First-principles data

When an N vacancy near the interface of SiO$_2$ on Si$_3$N$_4$ (3.1 Å into the amorphous Si3N4 from interface 1, at a site bonded to 3 Si) is calculated with HISS (remark: one site in one model; the glass itself may hold the carrier; the same calculation in HSE06 missed its lab check), the E$_t$ − E$_v$ (+3/+1), a-Si$_3$N$_4$ is 0.86 eV.
We ran RPBE ΔSCF on r2SCAN+rVV10 geometries on a surface Ta atom (bonded to 5 N, and to N of the adsorbate; 0.6 Å below the adsorbate-free surface's top heavy atom) beside intact adsorbed SiMe3(NMe2) on distorted cubic TaN(100) without adsorbates (coverage 0.65 per nm²) (remark: its lab check passed, but had no case like this; the thin slab distorts; the surface is metastable, as it has a lower form; the slab is probably too thin, so it may be 0.4 eV off; at best metastable, as a reacted form is lower) and found that its E$_B$(Ta 4f7/2) − E$_B$(substrate Ta 4f7/2) is -0.03 eV.
When the gas-phase dissociative electron attachment e⁻ + GaH(NMe2) → GaH⁻ + NMe2 is calculated with r2SCAN-D4//ωB97X-D3(BJ) (remark: not checked against measurements), the thermochemical threshold at 0 K is 1.39 eV.
When adsorbed CH$_3$F on Si-terminated tetragonal WSi$_2$(112) is calculated with detailed balance with unit sticking on optB88-vdW//rev-vdW-DF2 (remark: the same calculation in rev-vdW-DF2 missed its lab check on binding energies), the log10(k$_d$/s⁻¹) for desorption at 200 °C is 11.6, the log10(k$_d$/s⁻¹) for desorption at 300 °C is 11.9 and the log10(k$_d$/s⁻¹) for desorption at 400 °C is 12.1.
We ran r2SCAN+rVV10//rev-vdW-DF2 on the reaction CH2C(O)CHC(CH2)O* + O* → CH2C(O)CHC(CH)O* + OH* on Mo(111) (remark: the same calculation in rev-vdW-DF2 missed its lab check) and found that its activation energy E$_a$ (reference: reactants adsorbed separately) is 1.48 eV.
We ran r²SCAN on Be on In's site at the P core of the 90° Shockley partial in InP (F$\bar{4}$3m) (Burgers vector 1/6⟨112⟩, line along ⟨110⟩, glide plane (111), core structure: glide set, with the double-period reconstruction, one defect per 16.7 Å of line) and found that its nearest-neighbor distance of Be at the dislocation core, charge state -1 is 2.17 angstrom, its Löwdin atomic charge of Be at the dislocation core (defect charge state -1) is 1.38 e, its distance r from the core center, most stable site, charge state -1 is 4.3 angstrom and its excess Voronoi volume of its most stable site in the clean dislocation core, for charge state -1 is -3.3 %.
When the reaction SiCl2(g) + H* → SiHCl2* (insertion in a surface bond) at a surface Si atom on 4H-SiC(11$\bar{2}$0):H (1.07 nm² cell) is calculated with r2SCAN+rVV10, the new Si-Si bond length in the product is 2.39 angstrom and the product-state bond length of the newly formed Si–H bond is 1.48 angstrom.
We ran harmonic transition-state theory on r2SCAN+rVV10//rev-vdW-DF2 on the elementary step AlH(CH$_3$)$_2$F* + * → Al(CH$_3$)$_2$F* + H* on RuAl(100) with Al termination (remark: the same calculation in rev-vdW-DF2 missed its lab check on barriers; only an estimate, as no saddle converged) and found that its log10(k$_f$/s⁻¹) at 200 °C is 4.4, its log10(k$_f$/s⁻¹) at 300 °C is 5.9, its log10(k$_f$/s⁻¹) at 400 °C is 7.0 and its common logarithm of the rate constant of the back reaction in s⁻¹ per site, at 300 °C and unit coverages is 9.7.
We ran ωB97M-V//ωB97X-D3(BJ) on the gas-phase dissociation PH2(SMe)⁺ → PH2 + SMe⁺ (remark: not checked against measurements) and found that its ΔE of dissociation at 0 K is 3.35 eV.
When Cl⁺ fragment ion production via e⁻ + WCl$_5$ → WCl$_4$ + Cl⁺ + 2e⁻ in the gas phase is calculated with B2GP-PLYP-D3(BJ)//ωB97X-D3(BJ) (remark: not checked against measurements), the thermochemical threshold at 0 K is 15.76 eV.
We ran transition-state theory on rev-vdW-DF2//r2SCAN+rVV10 on the reaction Hf(MeCp)2Me(OMe) → Hf(MeCp)2(OMe)* + Me* (Hf(MeCp)2Me(OMe) = methoxo(methyl)bis(methylcyclopentadienyl)hafnium) on amorphous HfO$_2$ with 6.7 OH/nm² (1.19 nm² cell, gas at 10 Pa) (remark: this method missed its lab check on sticking probabilities; a lower path may exist; one patch of a glass that a learned potential made; other bonds change too; the product can fall back, so it assumes a further step that takes 1 s; with estimated vibrations) and found that its log10 of the site-normalized net reaction rate in s⁻¹ at 150 °C, with competing channels neglected is -10.3, its log10 of the site-normalized net reaction rate in s⁻¹ at 250 °C, with competing channels neglected is -11.4, its log10 of the site-normalized net reaction rate in s⁻¹ at 350 °C, with competing channels neglected is -12.3 and its log10 of the site-normalized net reaction rate in s⁻¹ at 450 °C, with competing channels neglected is -13.0.
We ran DD-RSH-CAM on P$_{O}$ in tetragonal PbTiO$_3$ (P4mm) (on the 1b site with 1 Ti neighbours at a mean 1.76 Å) (remark: a lower state may be missing; this method missed its lab check) and found that its most positive stable charge state is 7 e.
We ran r²SCAN on a Ga atom (bonded to 4 O; to 5 O without the defect; 3.17 Å from the defect) at an O vacancy (charge +2; the missing O was bonded to 3 Ga; nearest metals Ga at 2.1 Å, Ga at 2.4 Å, Ga at 3.0 Å, Ga at 3.2 Å and Ga at 3.5 Å) in Ga$_2$O$_3$ in the amorphous state (remark: such values missed their lab check; a learned potential made the glass; the structure isn't a minimum in HSE06; includes a lasting rearrangement of the glass) and found that its NQCC C_Q for Ga-71 is -12.5 MHz and its asymmetry parameter of the nuclear quadrupole interaction is 0.64.
We ran ωB97X-D3(BJ) (ωB97X-V for some structures) on the reactant complex of the gas-phase abstraction Ni(acac)2 + Cl → Ni(CH3C(O)CHC(CH2)O)(acac) + HCl (quartet; acac: acetylacetonate) (remark: a ground state's spin is unsure) and found that its entropy with respect to the infinitely separated reactants (298 K, 1 bar) is -127.9 J/(mol K).
When the aqueous cleavage of the Ge-Ge bond of Ge(GeH3)(OH)2-GeH3 (a cluster model of germanium) by water (helped by ethylenediamine) (3 further explicit waters, etchant at 1 mol/L, associative path) is calculated with ωB97M-V/C-PCM//B3LYP-D4 (remark: this method missed its lab check), the Gibbs free energy of the reactant complex relative to the separated reactants at 25 °C is 14.2 kJ/mol, the ΔG of the first intermediate (adduct) vs. separated reactants at 25 °C is 48.4 kJ/mol, the G$_{rel}$ of the second TS (Ge–Ge bond rupture, 25 °C, zero at the isolated reactants) is 70.9 kJ/mol, the G$_{rel}$ of intermediate 2 after bond scission and attachment of a new group to the center (25 °C, reference: separated reactants) is 62.8 kJ/mol, the free energy of the third activated complex (H transfer) relative to the sum of the individual reactant free energies at 25 °C is 83.2 kJ/mol and the G$_{rel}$ of the product complex (25 °C, reference: infinitely separated reactants) is -0.8 kJ/mol.
We ran RPBE//rev-vdW-DF2 on CO$_2$(ads) on β-Mo$_2$N(001) (Mo/N-term.) (remark: the same calculation in rev-vdW-DF2 missed its lab check) and found that its chemisorption or physisorption energy (negative if bound) is -0.96 eV and its formation energy (gas-phase references: H$_2$O, CH$_4$, H$_2$) is 1.06 eV.
We ran HSE on interstitial C in wurtzite AlN (P63mc) (in its lowest form at each charge) (remark: not checked against measurements) and found that its ε(+2/+1) − E$_{VBM}$ at ΔV/V = -1.5% (hydrostatic) is 2.122 eV, its ε(+2/+1) − E$_{VBM}$ at ΔV/V = +1.5% (hydrostatic) is 2.100 eV, its defect level E(+2/+1) − E$_v$, (001) biaxial strain of -2% is 2.385 eV, its defect level E(+2/+1) − E$_v$, (001) biaxial strain of +2% is 1.792 eV, its ε(+2/+1) − E$_{VBM}$ for the lowest-energy orientation under [100] uniaxial stress at -1% strain is 2.140 eV and its ε(+2/+1) − E$_{VBM}$ for the lowest-energy orientation under [100] uniaxial stress at +1% strain is 2.036 eV.
We ran harmonic transition-state theory on optB88-vdW//rev-vdW-DF2 on the CH$_2$CHCH + O → CHCHCH + OH reaction with all species adsorbed on Co(0001) (remark: the same calculation in rev-vdW-DF2 missed its lab check on barriers) and found that its log10 of the forward reaction rate per site in s⁻¹ at unit coverages and 200 °C is 2.3, its log10 of the forward reaction rate per site in s⁻¹ at unit coverages and 300 °C is 4.2, its log10 of the forward reaction rate per site in s⁻¹ at unit coverages and 400 °C is 5.5 and its common logarithm of the rate constant of the back reaction in s⁻¹ per site, at 300 °C and unit coverages is 5.6.
We ran PBE0-D3(BJ)//ωB97X-D3(BJ) on the gas-phase dissociative electron attachment e⁻ + InCl2(Me-amd) → InCl2 + Me-amd⁻ (Me-amd: N,N'-dimethylacetamidinato) (remark: not checked against measurements) and found that its thermochemical threshold at 0 K is 1.78 eV.
When Co(CH3NC(CH3)NCH2)(Me-amd) adsorbed on Al/Co-terminated CoAl(110) (Me-amd: N,N'-dimethylacetamidinate) is calculated with RPBE//rev-vdW-DF2 (remark: the same calculation in rev-vdW-DF2 missed its lab check), the E$_f$ (vs. Co(s), CH$_4$(g), NH$_3$(g), H$_2$(g)) is 11.55 eV.
We ran r2SCAN+rVV10 on single Al atom on freestanding 1H-MoSe$_2$ monolayer with two adjacent Se column vacancies (four Se atoms missing) (where it lands) and found that its Bader charge on the Al atom is 1.53 e, its Hirshfeld spin moment of Al is 0.08 Bohr magnetons, its total magnetic moment is 1 Bohr magnetons, its shortest Al–Se interatomic distance is 2.41 angstrom and its shortest Al–Mo interatomic distance is 2.50 angstrom.
We ran a collision-limit estimate on ωB97M-V//PBE0-D3(BJ) on the gas-phase reaction GaH3(C2H4) → GaH3 + C2H4 (remark: not checked against measurements; a ligand is only loosely held; at the collision or kT/h limit) and found that its upper-bound log10 k(p→∞) at 400 °C, with k in s⁻¹ is 13.1.
When the gas-phase reaction LaEt3 + H2O → LaEt2(OH) + C2H6 is calculated with r2SCAN-D4//PBE0-D3(BJ) (remark: not checked against measurements; the reactants first form a complex; the barrier from the reactants' complex may be much higher), the ΔH‡ (298 K), one step, relative to separated reactants is -68.0 kJ/mol.
When the aqueous complexation reaction [Cr(H$_2$O)$_6$]³⁺ + CH$_2$N$_5$⁻ = [Cr(CH$_3$N$_5$)(OH)(H$_2$O)$_4$]²⁺ + H$_2$O (ligand, in any protonation state: 5-aminotetrazolate) is calculated with PBE0-D3(BJ)/SMD//B3LYP-D4 with 12 explicit outer waters (remark: the same calculation in ωB97M-V/SMD missed its lab check; the method's mean absolute error on like measurements is 2.2 log units), the log₁₀ K$_{bind}$ (25 °C) is 5.3.
When the 180° domain wall on (010) in polar orthorhombic (Pca21) Hf0.5Zr0.5O2 (with the tetragonal pattern reversed and the polar layers shifted by half a cell, cations ordered in planes that alternate along c, at -1% biaxial strain across the polar axis) is calculated with LDA on r2SCAN+rVV10 geometries (remark: not checked against measurements), the γ$_{DW}$ is 262 mJ/m² and the domain-wall migration barrier for a one-step shift of the whole wall, with O staying in its cation tetrahedron is 447.3 mJ/m².
When Al$_{i}$ in Al$_3$Zr (I4/mmm) (D023 structure) is calculated with RPBE (remark: the same calculation in r2SCAN missed its lab check on diffusion in compounds), the E$_m$ in the basal plane is 0.71 eV and the activation energy for diffusion in the basal plane (formation + migration), stoichiometric crystal at 300 °C is 2.91 eV.
We ran optB88-vdW//rev-vdW-DF2 on the elementary step HCOOH* + * → CHOH* + O* on Ru(10$\bar{1}$1) (remark: not checked against measurements) and found that its ΔE$_r$ (each adsorbed species calculated separately) is -0.67 eV.
When a Zn atom (with a share of the trapped electrons; neighbours O at 1.91, 2.12 and 2.13 Å; nearest metal Zn at 2.39 Å; 4.11 Å from the defect) at interstitial H (charge -1; as a hydroxyl; nearest metals Zn at 2.3 Å, Zn at 2.4 Å, Zn at 2.8 Å, Zn at 2.8 Å and In at 2.8 Å) in a-InGaZnO (In:Ga:Zn = 5:1:6) is calculated with HSE06 ΔSCF on r2SCAN geometries (remark: not checked against measurements; a learned potential made the glass; it may ionize in a larger cell; metals trap two of the electrons, and in HSE06 such forms are almost never as stable as charge +1; includes a lasting rearrangement of the glass; without the cell's charged background, about 0.2 eV higher per unit of positive charge), the Zn 2p core-level shift (CLS) from the mean Zn binding energy in the pristine film is 0.33 eV.
We ran rev-vdW-DF2 on BC on Ir(211) (remark: this method missed its lab check) and found that its formation energy (gas-phase references: BH$_3$, CH$_4$, H$_2$) is -0.65 eV.
We ran ωB97M-V//PBE0-D3(BJ) on the gas-phase reaction GaCl2(OMe) → GaHCl2 + HCHO (remark: not checked against measurements) and found that its enthalpy change of the reaction at 298 K is 122.5 kJ/mol, its ΔG$_{rxn}$ at 298 K and 1 bar is 79 kJ/mol, its ΔG$_{rxn}$ at 500 K and 1 bar is 47 kJ/mol and its ΔG$_{rxn}$ at 700 K and 1 bar is 16 kJ/mol.
When a self-trapped hole center in the peroxide configuration (q = +2) in a-InGaZnO$_4$ (quench rate 3 K ps⁻¹) (on atoms within a few Å of an O site at the top of the valence band, originally bonded to Ga at 1.86 Å, Zn at 2.01 Å, Ga at 2.08 Å, Zn at 2.16 Å) is calculated with HISS (remark: a learned potential made the glass; not checked against measurements, and a related check on crystals missed; a single hole may be bound too weakly; one site in one model; includes a lasting rearrangement of the glass), the defect correlation energy U_eff is -0.17 eV.
When K incorporated on the Zn sublattice in ZnO (charge -1, atom: O with 3 Zn at 1.90 to 1.91 Å and 1 K at 2.42 Å, 2.4 Å from the defect) is calculated with PBEsol ΔSCF on r2SCAN geometries (remark: such values missed their lab check), the binding-energy shift of the O 1s photoemission peak from its position in the defect-free material is -1.18 eV.